Calculated properties

(C3AsN3F8)3(C3AsN3IF7) in P1, (102) surface plane / r²SCAN+rVV10 / γ_surf: 0.1 J/m2
Pb11GdSbTe17(100) slab in P1 / r²SCAN+rVV10 (remark: may be polar) / γ_surf: 0.4 J/m2
barium metaniobate(01-11) slab in P-3 / r2SCAN / γ_surf: 0.6 J/m2
Zn9In(CN2)10(1-10) slab in P1 / r2SCAN / γ_surf: 0.4 J/m2
AgAu2TaTe4(001) slab in P-42m / r²SCAN+rVV10 (remark: may be polar) / γ_surf: 0.5 J/m2
NaBaHfSbO6(110) slab in P21/m / r2SCAN (remark: may be polar) / γ_surf: 1.3 J/m2
Hf6MnOs5(121) slab in Immm, spin-unpolarized / r2SCAN / γ_surf: 3.1 J/m2
Rb4AsBr3(011) slab in P21 / r²SCAN+rVV10 / γ_surf: 0.2 J/m2
Zr2Se3S3(10-4) slab in P21/m / r2SCAN / γ_surf: 0.2 J/m2
zinc hexathiohypodiphosphate(011) slab in P-1 / r2SCAN / γ_surf: 0.1 J/m2
CaIn2Te2Se2(0001) slab in R-3m / r²SCAN+rVV10 / γ_surf: 0.1 J/m2
chromium germanium carbide MAX phase(10-11) slab / r2SCAN / γ_surf: 1.7 J/m2
Sc2TiAl6(101) slab in I41/amd / r2SCAN / γ_surf: 1.6 J/m2
RhSiAsP(101) slab in P21 / r2SCAN / γ_surf: 1.4 J/m2
PtRuP8F24(111) slab in Amm2 / r²SCAN+rVV10 (remark: perhaps lowered by a distortion) / γ_surf: 0.1 J/m2
Sr2Th3Si3C(21-32) slab in P63/mcm / r2SCAN / γ_surf: 1.0 J/m2